First-principles data

At the r2SCAN level, the (11-20) surface of TiHfCN [R3m] (4.7 Å film) shows a density of states within about 0.2 eV of the Fermi level of 0.287 states/eV per atom.
According to LDA, a sheet of W3MoS6Se2 [Cm] (2 layers) (remark: doubtful) has an ionization energy of 5.79 eV.